DFT results

[r²SCAN+rVV10] Al₃Sc(111)–LaInO₃(100) interface: interfacial distance = 0.87 angstrom
[r²SCAN+rVV10] Al3Sc(111) on MgO(001) (rock salt structure): interfacial distance = 2.50 angstrom